Compound	Space group	Theory	Result
Zn₂FePuH₈	P-3m1	r2SCAN	net moment 0.50 μB per atom
Li3PaTe4	P2/c	r²SCAN+rVV10	mean Bader charge (Li) 0.90 e; mean Bader charge (Pa) 1.91 e; mean Bader charge (Te) -1.15 e
SrCaBiF2	I4mm	r2SCAN	elastic constant (C11) 77.6 GPa; elastic constant (C12) 42.8 GPa; elastic constant (C13) 30.7 GPa; elastic constant (C33) 91.9 GPa; elastic constant (C44) 26.7 GPa; elastic constant (C66) 23.6 GPa
Co₃Ni₂Te₃O₁₆	Cm	r²SCAN+U	shear modulus 62.6 GPa; Young's modulus 158 GPa; Poisson ratio 0.26; density 5.68 g/cm³; hydrostatic bulk modulus 102 GPa; universal anisotropy index 0.89
Sr3Al4O9	P-1	HSE06	calculated least direct gap 5.69 eV; calculated band gap with spin-orbit coupling 5.56 eV
C₃₈H₃₀S₂	P-1	r²SCAN+rVV10	mean Bader charge (C) -0.04 e; mean Bader charge (H) 0.03 e; mean Bader charge (S) 0.25 e
TaRb₃F₈	P6₃mc	r2SCAN	cohesive energy with spin-orbit coupling 4.78 eV/atom
RuMgLa₂Ca	P4/mmm	r2SCAN	colour CIELAB (L*) 78; colour CIELAB (a*) 4; colour CIELAB (b*) 8; colour CIELAB (C*) 9
C₂₀H₆F₁₀N₂	P-1	r²SCAN+rVV10 shifted to the HSE06 gap	calculated onset above band gap 0.11 eV; onset of direct absorption at 10 per μm 2.64 eV; direct absorption at 589 nm 0.00 per μm; efficiency of an ideal solar cell 0.5 μm thick by direct absorption 9.4 %
AuCsPSe₂S	C2/m	r²SCAN+rVV10	distance to the next valence band 0.18 eV
Mg2Ag6Zn3	C2/m	r2SCAN	plasma frequency 7.14 eV; rms Fermi velocity 11.0 ×10⁵ m/s; resistivity times mean free path 11.0 ×10⁻¹⁶ Ω m²; lowest plasma frequency 6.65 eV; highest plasma frequency 7.44 eV; resistivity times mean free path along best axis 10.2 ×10⁻¹⁶ Ω m²
La2NiIr3Ga4	P-4m2	r2SCAN	bulk modulus 135 GPa